- the gas-phase dissociative electron attachment e⁻ + TiCl2(NH2) → TiCl(NH2)⁻ + Cl: CCSD(T)//ωB97X-D3(BJ) (remark: not checked against measurements; spin-contaminated) 0 K thermochemical limit for the reaction 4.02 eV
- isolated neutral Pd–Sn atom pair, spin treatment: unrestricted, state: lowest found: scalar-relativistic LDA (remark: unlike r2SCAN's) net number of unpaired electrons at 0.45 Å 0.00, net number of unpaired electrons at 0.6 Å 2, net number of unpaired electrons at 1.5 Å 0.00
- a shorted capacitor of wurtzite Al0.67Sc0.33N (0001) between Mo(110) electrodes, 8 cation planes thick, ordered alloy with zigzag chains of the rarer cation, bcc Mo strained to fit the film, abrupt single-domain model, with 2/3 N added for each outermost cation at its top interface, polarized away from the top interface, at the interface that the polarization points toward: r2SCAN+rVV10 (remark: not checked against measurements; an electrode reconstructed) out-of-plane separation Δz between the film's outermost cations and the electrode's terminating plane 2.60 angstrom, buckling Δz of the first electrode plane 0.40 angstrom, σ$_{Bader}$ (electrode half next to the interface) -3.12 e/nm², average atoms-in-molecules (AIM) charge q(N) of the film's outermost nitrogen -2.21 e, maximum vertical offset Δz of the film's N from its outermost cations (positive toward the electrode) -0.36 angstrom
- near-interface V_N, Si$_{3}$N$_{4}$ on the polar faces of GaN, 1.4 Å into the amorphous Si3N4 from interface 2, the N face, (000-1), of GaN against Si3N4, total charge +1, reaction: the N vacancy + H2 → 2 H on its cations: HSE06 + transition-state theory with a kT/h prefactor (remark: one path at one site in one model; the bonds that change differ from those named; not checked against measurements) log10 of the ZPE-corrected reverse rate constant in s⁻¹ at 125 °C -0.8, log10 of the ZPE-corrected reverse rate constant in s⁻¹ at 400 °C 5.1
- splitting of chemisorbed HCl into chlorine and hydrogen adatoms on Mo(110) pre-covered by chlorine at 5.3 atoms/nm², surface cell area 1.12 nm²: r2SCAN+rVV10//rev-vdW-DF2 (remark: the same calculation in rev-vdW-DF2 missed its lab check on clean surfaces' barriers; any barrier to entering the layer is left out; the saddle is mainly another motion than the bond's breaking) E$_{TS}$ relative to the gas-phase reactant -0.16 eV
- thermal ALD of RhSi on Si-terminated MnP-type RhSi(011) (axes b < a < c) from [RhCl(PF3)2]2, then SiH3CH3, doses: 10 Pa for 2 s then 100 Pa for 10 s, with 5 s purges: a mean-field microkinetic model on r2SCAN+rVV10//rev-vdW-DF2 (worse than guessing on published processes) (remark: this model missed its lab check; growth from the precursor alone may be false; some by-products' volatility is assumed; saturation is unsure, as dense layers rebuild the surface; no growth of RhSi, with solid C favoured; that may be false, as this functional puts deposition too far uphill; not yet steady) net areal density of Rh atoms added per cycle at 200 °C 0.00 atoms/nm², net areal density of Si atoms added per cycle at 200 °C 0.0054 atoms/nm²
- Pca2₁ Hf$_{0.5}$Zr$_{0.5}$O$_{2}$ with Sc on 6.25% and W on 3.12% of the cation sites, at zero stress, single quasirandom Zr$_{15}$Hf$_{14}$Sc$_{2}$WO$_{64}$ supercell without domain walls, tensor axes: 1 long axis, 3 along P (P = 0 in fluorite): HSE06 (remark: not checked against measurements) piezoelectric coefficient d$_{33}$ -1.8 pm/V, piezoelectric coefficient d$_{31}$ -6.1 pm/V, piezoelectric coefficient d$_{32}$ -1.9 pm/V, piezoelectric coefficient d$_{15}$ -4.9 pm/V, piezoelectric coefficient d$_{24}$ 6.0 pm/V, thin-film piezoelectric coefficient d33,f along c, substrate-clamped -3.77 pm/V
- F/NH-terminated a-Si$_{3}$N$_{4}$ (4.3 F/nm², 4.3 NH/nm²), etch step (*N)SiF3 + FNO(g) → *N(NO) + SiF4(g) (FNO breaking the last Si-N back bond; once the site has reacted with 2 HF), surface Si with pre-reaction bonds to F of 1.57, 1.58 and 1.58 Å and to N of 1.67 Å, of which the 1.67 Å one breaks, lateral cell area 1.16 nm²: r2SCAN+rVV10 (remark: its edge-sharing tetrahedra may be unusually reactive; one patch of a glass that a learned potential made; one site of one small amorphous model; the surface is metastable, as it has a lower form) ΔZPE of reaction (isolated reactants to isolated products) 0.03 eV
- dissociative electron attachment to gas-phase AsCl$_{3}$ yielding AsCl$_{2}$⁻ + Cl: B2GP-PLYP-D3(BJ)//ωB97X-D3(BJ) (remark: not checked against measurements; a ground state's spin is unsure) 0 K thermochemical limit for the reaction 1.40 eV
- Ti(N(CH3)2)4 adsorbed on Si-terminated C54-TiSi2(111) precovered with 8.8 Si per nm², surface cell area 1.82 nm²: rev-vdW-DF2 (remark: the search may have missed a lower arrangement of the layer) shortest Ti–Si bond length between adsorbate and surface 2.82 angstrom, shortest N–Si bond length between adsorbate and surface 1.89 angstrom, d$_{max}$(Ti-N) within the adsorbate 2.21 angstrom, d$_{max}$(C-N) within the adsorbate 1.49 angstrom
- hydroxyl-covered monoclinic HfO$_{2}$(-111) with OH densities of 2.3 nm⁻² (terminal) and 2.3 nm⁻² (bridging), surface O atom (bonded to 3 Hf, and to Zr of the adsorbate; 1.3 Å below the adsorbate-free surface's top heavy atom) beside reacted Zr(NMe2)4 (split into C6H18N3Zr (on Hf and O) and C2H7N (with H from the slab, with no bond to the surface)), adsorption density 0.76 nm⁻²: r2SCAN+rVV10 (remark: other products may be lower) O-Hf bond length (min) 2.20 angstrom, distance from O to its farthest bonded Hf neighbor 2.27 angstrom, surface–adsorbate O–Zr bond length 2.23 angstrom
- self-trapped holes (a peroxide at charge +2) in amorphous In-Ga-Zn oxide (In:Ga:Zn = 2:1:1), on atoms within a few Å of an O site at the top of the valence band, originally bonded to Zn at 1.92 Å, In at 2.06 Å, In at 2.13 Å: HSE06 (remark: a learned potential made the glass; not checked against measurements, and a related check on crystals missed; one site in one model) (2+/0) level's depth below the conduction band minimum 1.43 eV, (2+/0) level relative to the valence band maximum 0.87 eV
- H loss from SiH$_{3}$CH$_{3}$* to give SiH$_{2}$CH$_{3}$* and H* on the Si-terminated (210) facet of TiSi (axis convention b < c < a): optB88-vdW//rev-vdW-DF2 (remark: the same calculation in rev-vdW-DF2 missed its lab check) reaction barrier measured from the adsorbed reactant 0.28 eV, E$_{TS}$ relative to the gas-phase reactant -0.81 eV
- W(NtBu)2(NMe2)2 adsorbed on bare W(110), adsorbed as the whole molecule, 0.67 per square nanometre: rev-vdW-DF2 (remark: the same calculation in r2SCAN+rVV10 missed its lab check; partly dissociated, with a bond stretched by over 18%; at best metastable, as a reacted form is lower in r2SCAN+rVV10) adsorption energy, defined as E(adsorbate/surface) − E(surface) − E(free adsorbate) -4.46 eV
- gaseous SiMe(SiH3), name: methyl(silyl)silicon: binary-encounter-Bethe (BEB) theory on Hartree-Fock orbitals with an ωB97M-V threshold (remark: not checked against measurements) σ$_{ion}$ (total, electron impact, 70 eV) 11.4 Å², σ$_{ion}$ (total, electron impact, 100 eV) 10.5 Å², σ$_{ion}$ (total, electron impact, 200 eV) 7.73 Å², σ$_{ion}$ (total, electron impact, 500 eV) 4.28 Å², σ$_{ion}$ (total, electron impact, 1000 eV) 2.53 Å²
- gaseous AlCl, name: aluminium monochloride: ωB97M-V//ωB97X-D3(BJ) Al 3s component of the MO emptied upon vertical ionization 62 %, Cl 3p component of the MO emptied upon vertical ionization 23 %, Al 3p component of the MO emptied upon vertical ionization 12 %, hole-orbital RMS radius (vertical ionisation) 1.8 angstrom
- HF + Si(OH)$_{2}$(GeH$_{3}$)$_{2}$ → SiF(OH)$_{2}$(GeH$_{3}$) + GeH$_{4}$ (in water), pure water as a continuum only, non-dissociated solutes at 1 mol/L: r2SCAN-D4/SMD//B3LYP-D4 (remark: checked against only a few measurements; the continuum hydrates HF too weakly) ΔG$_{rxn}$ at 25 °C -145.7 kJ mol⁻¹
- BH3 adsorbed on bare NiSi(010), in the setting Pnma, whose b is the shortest axis, coverage 0.89 per nm², intact: r2SCAN+rVV10 (remark: not checked against measurements; the thin slab distorts; the surface is metastable, as it has a lower form) adsorption energy relative to ½ B$_{2}$H$_{6}$ -0.97 eV
- SiF$_{3}$CH$_{3}$* on Si-terminated Mo$_{3}$Si(110): detailed balance with unit sticking on r2SCAN+rVV10//rev-vdW-DF2 (remark: the same calculation in rev-vdW-DF2 missed its lab check on binding energies) log10(k$_{des}$/s⁻¹) at 200 °C 12.0, log10(k$_{des}$/s⁻¹) at 300 °C 12.5, log10(k$_{des}$/s⁻¹) at 400 °C 12.8
- N/Al(110) with 17.8 N atoms nm⁻² adsorbed on the originally clean surface, reaction N(g) → N(surface), 0.90 nm² surface cell: RPBE//r2SCAN+rVV10 (remark: r2SCAN+rVV10 missed its lab check; a rebuilt layer, which a real surface needn't reach) mean energy of reaction for building up this coverage from zero -6.73 eV
- reaction Al(MeCp)Cl* → AlCl* + (MeCp)* on Al/Sc-terminated Al3Sc(111): RPBE//rev-vdW-DF2 (remark: the saddle is mainly another motion than the bond's breaking) reaction barrier measured from the adsorbed reactant 0.30 eV
- TiN(111), with a full layer of O in the places of the next N, and H on one O in three, tricarbonyl(cycloheptatriene)molybdenum adsorbed, 0.93 nm² cell: transition-state theory on rev-vdW-DF2//r2SCAN+rVV10 (remark: not checked against measurements) activation energy for molecular desorption from the Arrhenius equation at 250 °C 0.72 eV, base-10 logarithm of the rate constant for desorption of the intact molecule in s⁻¹ at 150 °C 9.7, base-10 logarithm of the rate constant for desorption of the intact molecule in s⁻¹ at 250 °C 11.4, base-10 logarithm of the rate constant for desorption of the intact molecule in s⁻¹ at 350 °C 12.5
- ZnO (P63mc) with Mo on 2.78% of the Zn sites (1.2×10²¹ cm⁻³), periodic array of neutral dopants, at the undoped r2SCAN lattice, site symmetry 3m, no spin-orbit coupling: LAK on r2SCAN geometries (remark: not checked against measurements) mean energy of the third-lowest minority-spin Mo d level in the conduction band (above the valence band edge) 4.14 eV, bottom of the third-lowest minority-spin Mo d level in the conduction band (above the valence band edge) 3.92 eV, top of the third-lowest minority-spin Mo d level in the conduction band (above the valence band edge) 4.49 eV, filling of the third-lowest minority-spin Mo d level in the conduction band 0.0 %, share on Mo of the third-lowest minority-spin Mo d level in the conduction band 57 %
- single hydrogen atom at an oxygen vacancy site in a-InGaZnO$_{4}$: r2SCAN (remark: a learned potential made the glass; not checked against measurements; leaves out levels buried in the valence band; some of its traps are shallow in r2SCAN, and may ionise in a larger cell) site-to-site standard deviation of the filled Kohn-Sham defect level, q = -1 0.32 eV
- the reaction AlH(acac)* → Al(acac)* + H* on Al-terminated RuAl(100), acac: acetylacetonate: rev-vdW-DF2 (remark: this method missed its lab check) reaction barrier measured from the adsorbed reactant 1.20 eV
- hydroxyl-covered α-Al$_{2}$O$_{3}$(0001) surface bearing 15.3 bridging OH groups nm⁻², reaction O-H* + MoCl5 → O-MoCl4* + HCl (first ligand exchange), 1.37 nm² surface cell: transition-state theory on r2SCAN+rVV10 (remark: this method missed its lab check on barriers) log₁₀ of the first-order rate constant for crossing the barrier from an intermediate, in s⁻¹, at 100 °C 6.8, log₁₀ of the first-order rate constant for crossing the barrier from an intermediate, in s⁻¹, at 200 °C 8.2, log₁₀ of the first-order rate constant for crossing the barrier from an intermediate, in s⁻¹, at 300 °C 9.2, log₁₀ of the first-order rate constant for crossing the barrier from an intermediate, in s⁻¹, at 400 °C 9.9
- bare InN(10-10) surface, reaction NH3(g) → NH2* + H* (dissociative adsorption; NH2 goes to the In atom and H to the N atom) at two bonded surface atoms (bare In and bare N), 1.61 nm² surface cell: transition-state theory on HSE06-D3(BJ)//r2SCAN+rVV10 (remark: r2SCAN+rVV10 missed its lab check on barriers) log10 k (s⁻¹) for barrier crossing from the adsorbed state, 400 °C 8.3, log10 k (s⁻¹) for barrier crossing from the adsorbed state, 550 °C 9.2, log10 k (s⁻¹) for barrier crossing from the adsorbed state, 700 °C 9.9
- the gas-phase dissociative ionization e⁻ + MoF4Cl → MoF4 + Cl⁺ + 2 e⁻: ωB97M-V//ωB97X-D3(BJ) (remark: not checked against measurements) 0 K thermochemical limit for the reaction 15.55 eV
- amorphous Ga-Zn oxide (Ga:Zn = 2:1), H atom (neighbours Ga at 1.58 Å (which has 3 O), Zn at 1.92 Å (3 O); nearest O at 2.53 and 2.62 Å) at an O vacancy holding one H (charge 0; as H on metal; the missing O was bonded to 2 Ga and 1 Zn; nearest metals Ga at 1.9 Å, Ga at 2.0 Å, Zn at 2.1 Å, Ga at 2.6 Å and Zn at 3.1 Å): r2SCAN (remark: a learned potential made the glass; this form is never the stable one in HSE06) s-orbital spin population in the atom's PAW sphere 0.002 electrons
- the aqueous equilibrium [Ni(H2O)6]²⁺ + Cl⁻ ⇌ [NiCl(H2O)5]⁺ + H2O: r2SCAN-D4/SMD//B3LYP-D4 with no outer waters (remark: the same calculation in ωB97M-V/SMD missed its lab check; the method's mean absolute error on like measurements is 8.8 log units) common logarithm of the equilibrium binding constant at 25 °C 9.6
- Mo native oxide, modeled as a-MoO$_{3}$ with 4.1 OH/nm², tetrakis(dimethylamido)hafnium adsorbed on a full inhibitor layer of (dimethylamino)trimethylsilane (bound by SiMe3(NMe2) + H* → SiC3H9* + C2H7N; 2.7 per nm²), less one molecule per cell,, 1.46 nm² supercell: transition-state theory on optB88-vdW//r2SCAN+rVV10 (remark: not checked against measurements; its electronic state is in doubt; one patch of a glass that a learned potential made; with estimated vibrations) activation energy for molecular desorption from the Arrhenius equation at 250 °C 1.59 eV, base-10 logarithm of the rate constant for desorption of the intact molecule in s⁻¹ at 150 °C 0.9, base-10 logarithm of the rate constant for desorption of the intact molecule in s⁻¹ at 250 °C 4.6, base-10 logarithm of the rate constant for desorption of the intact molecule in s⁻¹ at 350 °C 7.0
- isolated neutral Ne–Lu atom pair, lowest electronic state found, interaction energy divided by the bare nuclear Coulomb repulsion: scalar-relativistic r2SCAN (remark: not checked against measurements) screening function at an interatomic distance of 0.6 Å 0.0330, screening function at an interatomic distance of 0.7 Å 0.0217, screening function at an interatomic distance of 0.8 Å 0.0146, screening function at an interatomic distance of 0.9 Å 0.0102, screening function at an interatomic distance of 1 Å 0.00731, screening function at an interatomic distance of 1.1 Å 0.00526